First-principles data

PBEsol run on Hf4Mg3N3Zr2 [P-1, no. 2] finished: density of states within about 0.4 eV of the Fermi energy = 0.573 states/eV per atom, isotropic shear modulus μ (Hill approximation) = 42.95 GPa, VRH Young's modulus = 113.8 GPa, highest zone-center phonon frequency of the computed cell = 538.5 1/cm, mixing enthalpy with respect to C2/m MgZr2N and C2/m MgHf2N = -1.281 meV per atom, Poisson's ratio ν_H in the Hill approximation = 0.325